DFT results

Within HSE06 on r2SCAN geometries, an H atom (of a hydroxyl; nearest O at 0.977 and 1.99 Å; its O has Zn at 2.03 Å (which has 5 O), In at 2.14 Å (3 O)) at interstitial H (charge -1; as a hydroxyl; nearest metals Zn at 2.5 Å, Ga at 2.5 Å, In at 2.6 Å, In at 2.7 Å and Zn at 3.0 Å) in low-density amorphous structure of InGaZnO<sub>4</sub> at 5.24 grams per cubic centimetre (remark: such values missed their lab check, which had only other elements; a learned potential made the glass; metals trap two of the electrons, and in HSE06 such forms are almost never as stable as charge +1; includes a lasting rearrangement of the glass) is found to have a nuclear quadrupole coupling constant C_Q of ²H of 0.261 MHz and an asymmetry parameter η of the electric field gradient tensor of 0.01.